Calculated properties

Formula; Symmetry; Case; Method; Remark; Result
InGa4As5; Cm; -; PBEsol; doubtful: the gap is so narrow that the bands may be inverted; directionally averaged hole effective mass (harmonic mean) 0.046 m_e
ZrTi2N; Cmmm; neutral V_Ti center, supercell of 36 atoms; r2SCAN; -; electronic density of states near the Fermi level (within about 0.4 eV) 0.676 states/eV per atom